First-principles data

Compound; Case; Functional; Remark; Result
MgO; Na–Li complex (Na_Mg–Li_Mg), most favourable atomic arrangement for each defect charge; DD-r2SCAN; not checked against measurements; "relaxation volume in charge state -1 with the Fermi level at the valence band maximum 6.2 Å3; relaxation volume ΔV_rel of the -1 charge state, Fermi energy at the conduction band edge -4.2 Å3"
C on O's site with added H near the interface of amorphous HfO2 on amorphous InGaZn4O7; 0.2 Å into the amorphous HfO2 from interface 1; HISS; "one site in one model; a metastable level in HSE06; the glass itself may hold the carrier; its depth differs with its charge; the same calculation in HSE06 missed its lab check"; 0/-1 trap level above the valence band edge of amorphous InGaZn4O7 2.78 eV